Calculated properties

At the r²SCAN+rVV10 level, the In_Pb defect (site 6 of 6) in Pb6SSe3Te2 [P3m1] (1 out of 18) shows an energy of substitution of 0.6 eV.